rhombohedral CaBi2TiO6 (space group R3); r2SCAN; principal component of the electric field gradient at the calcium site: 2.39 ×10²¹ V/m²; EFG asymmetry (Ca): 0.00; magnitude of the Ca quadrupole coupling constant: 2.36 MHz; highest-frequency Ca NQR line: 0.505 MHz; principal component of the electric field gradient at the titanium site: 3.04 ×10²¹ V/m²; EFG asymmetry (Ti): 0.00
tetragonal HfIrPdZn (space group I-4m2); r2SCAN; volume per atom: 15.6 Å^3/atom